First-principles data

| Formula | Symmetry | Method | Poisson's ratio ν_H in the Hill approximation | Isotropic aggregate V_P [km/s] | Polycrystalline transverse sound velocity [km/s] | Elastic Debye temperature θ_D [K] |
|---|---|---|---|---|---|---|
| NaLiS (sodium lithium sulfide) | F-43m, no. 216 | PBEsol | 0.328 | 5.436 | 2.751 | 341.6 |